Calculated properties

transition-state theory on optB88-vdW//r2SCAN+rVV10 (no better than guessing on published processes) predicts that the initial uptake of tetrakis(tert-butoxo)hafnium with no inhibitor on adsorbate-free Cu(111) paired with hydroxylated monoclinic-phase ZrO₂(-111) bearing 4.5 bridging OH per square nanometre (precursor at 10 Pa) (remark: r2SCAN+rVV10 missed its lab check on sticking probabilities; first steps on ideal surfaces, not a film's selectivity; this approach missed its lab check on selectivity) has a log10 of the uptake rate on Cu(111) over that on ZrO2 (150 °C) of -0.5.